aluminum nitride, Si-for-Al substitution (Si_Al), charge 0, spin 1/2, about Cs symmetry, nucleus: N with 1 Si at 1.80 Å and 3 Al at 1.90 to 1.94 Å, 1.8 Å from the atom with the most spin, mean of 2 alike / HSE06 (remark: this charge is never the stable one) / principal ¹⁴N hyperfine value (smallest in size) 45.4 MHz / principal ¹⁴N hyperfine value (middle in size) 45.6 MHz / principal ¹⁴N hyperfine value (largest in size) 52.4 MHz / core-polarization part of the isotropic ¹⁴N hyperfine coupling -1.31 MHz
electron-attachment-induced cleavage of vapor-phase SnCl(OH)2 into neutral Sn(OH)2 and the atomic chlorine anion / CCSD(T)//ωB97X-D3(BJ) (remark: not checked against measurements) / thermochemical threshold energy at 0 K -1.78 eV